Crystal	Space group	System	Method	Remark	Result
HfSnO4	Cmmm	neutral O vacancy (next to 2 Hf and 1 Sn), under +3% of biaxial strain in the (001) plane ({001} on the underlying tetragonal axes), 24-atom cell, from the pure elements	PBE	doubtful: it includes the strain energy of another functional's geometry	defect formation energy 4.3 eV
zinc-blende silicon carbide	-	(110) surface, H-terminated 7.7 Å slab	WC	-	conduction band minimum below the vacuum level 3.1 eV
NbZrP	Pnma, #62	(001) surface, film thickness 16.5 Å	WC	-	density of states within about 0.2 eV of the Fermi energy 0.511 states/eV per atom
ScIn3O6	R3	La substituting for In (site 1 of 3), 1 in 9	HSEsol	-	calculated maximum bandgap in the neighbourhood of the Fermi energy 3.271 eV; calculated ε(lowest unoccupied) − ε(highest occupied) 3.271 eV
Al$_5$ScN$_6$	C2/m, #12	(010) surface, film thickness 8.8 Å	PBEsol	-	surface energy per unit area 3.5 J m⁻²
Ga$_2$NP	P3m1, #156	neutral gallium vacancy (V$_{\mathrm{Ga}}$) (next to 1 N), 36 atoms per supercell, pure elements as reference	LDA	doubtful: it includes the strain energy of another functional's geometry	defect formation energy 2.9 eV
Sn$_2$Ca$_9$GeO$_3$	P-3m1, #164	-	SevenNet-l3i5 (machine-learned potential)	-	volume per atom 22 A^3/atom
GaAlN2	R3m	(11-20) surface, 4.7 Å film	rSCAN	-	calculated energy gap 1.6 eV